tetragonal (P42/nmc) phase of ZrO₂ with cation-site Y on 3.12% of cation sites and anion-site Cl on 1.56% of anion sites, zero pressure, one Zr₃₁YO₆₃Cl SQS by r²SCAN+rVV10 -> average AIM (Bader) charge of Y 2.26 e, average AIM (Bader) charge of Zr 2.69 e, average AIM (Bader) charge of O -1.35 e, average AIM (Bader) charge of Cl -0.70 e